## SrLa<sub>2</sub>SnO<sub>6</sub> in R-3, uniaxial strain ε = -3% along [11-20]
PET-OMat-S (machine-learned potential) results
volume: 16.0 Å³/atom